Simulation summary

Compound  Symmetry  System  Functional  Remark  Result
keithconnite (Pd20Te7)  -  Co_Pd defect (site 1 of 4), substitution level 1/20  HSE06  -  electronic density of states near the Fermi level (within about 0.4 eV) 0.323 states/eV per atom; spin polarization near E_F -1.20 %; total spin magnetic moment of the cell 2.068 μ_B; maximum site-projected spin moment 2.041 μ_B
Rh3NiZn4  P4/mmm  Pd_Ni defect, substitution level 1/4  PBEsol  doubtful  electronic density of states near the Fermi level (within about 0.4 eV) 0.618 states/eV per atom
TaCuGaAl  Pmmm  V_Ta^{×} defect, 32 atoms/cell  PBEsol  -  electronic density of states near the Fermi level (within about 0.4 eV) 0.292 states/eV per atom
TaMoN  P4/nmm  Co_Ta defect, substitution level 1/8  r²SCAN+rVV10  -  electronic density of states near the Fermi level (within about 0.4 eV) 0.319 states/eV per atom; spin polarization near E_F -7.20 %; total spin magnetic moment of the cell 3.098 μ_B; maximum site-projected spin moment 2.229 μ_B
La2Ir4GaAs3  P-4m2  V_Ir^{×} defect (site 3 of 3), 30 atoms/cell  r²SCAN  -  electronic density of states near the Fermi level (within about 0.4 eV) 0.513 states/eV per atom
ScAl2  P63/mmc  Y_Sc defect, substitution level 1/12  r²SCAN  -  electronic density of states near the Fermi level (within about 0.4 eV) 0.544 states/eV per atom
Hf3ZrV4C6N2  Pm  -  r²SCAN+SOC  -  electronic density of states near the Fermi level (within about 0.4 eV) 0.371 states/eV per atom
PtBi2Se  R-3m  V_Bi^{×} defect, 28 atoms/cell  HSE06  -  electronic density of states near the Fermi level (within about 0.4 eV) 0.405 states/eV per atom
CaY2HfAs4  P2/m  Bi_Ca defect, substitution level 1/4  HISS  -  electronic density of states near the Fermi level (within about 0.4 eV) 0.095 states/eV per atom
Ti2SnPtSe8  C2/m  -  rev-vdW-DF2  -  electronic density of states near the Fermi level (within about 0.4 eV) 0.310 states/eV per atom
Si8C2Sn5Ge  I-42m  -  r²SCAN  -  electronic density of states near the Fermi level (within about 0.4 eV) 0.208 states/eV per atom
UCoGa5  P4/mmm  Ni substituting for Co, 1 in 4  PBEsol  -  electronic density of states near the Fermi level (within about 0.4 eV) 0.983 states/eV per atom